Calculated properties

- BaAu3In4 (P4/mmm, No. 123): r²SCAN shear modulus 23.4 GPa, Young's modulus 62.8 GPa, Poisson ratio 0.34, density 9.77 g/cm³, hydrostatic bulk modulus 65.2 GPa, universal anisotropy index 0.23
- VFeCo2 (P4/mmm, No. 123): r²SCAN shear modulus 93.2 GPa, Young's modulus 241 GPa, Poisson ratio 0.29, density 8.28 g/cm³, hydrostatic bulk modulus 192 GPa, universal anisotropy index 2.3
- Ti3NbFe2 (P4/mmm, No. 123): r²SCAN shear modulus 67.1 GPa, Young's modulus 169 GPa, Poisson ratio 0.26, density 6.62 g/cm³, hydrostatic bulk modulus 118 GPa, universal anisotropy index 0.26
- Sc3Mg2Zr (P4/mmm, No. 123): r²SCAN shear modulus 33.4 GPa, Young's modulus 83.6 GPa, Poisson ratio 0.25, density 3.21 g/cm³, hydrostatic bulk modulus 56.6 GPa, universal anisotropy index 2.6
- Ca2Fe2O7 (Fd-3m, No. 227): r²SCAN+U shear modulus 84.3 GPa, Young's modulus 211 GPa, Poisson ratio 0.25, density 4.13 g/cm³, hydrostatic bulk modulus 143 GPa, universal anisotropy index 0.13
- CaAlSiH (P3m1, No. 156): r²SCAN shear modulus 42.7 GPa, Young's modulus 103 GPa, Poisson ratio 0.21, density 2.29 g/cm³, hydrostatic bulk modulus 52.4 GPa, universal anisotropy index 0.94
- Sr2RhIr3Ga4 (P-4m2, No. 115): r²SCAN shear modulus 40.0 GPa, Young's modulus 108 GPa, Poisson ratio 0.35, density 9.90 g/cm³, hydrostatic bulk modulus 120 GPa, universal anisotropy index 0.13
- Cs2PtC2 (P-3m1, No. 164): r²SCAN shear modulus 15.5 GPa, Young's modulus 40.9 GPa, Poisson ratio 0.32, density 5.51 g/cm³, hydrostatic bulk modulus 26.8 GPa, universal anisotropy index 16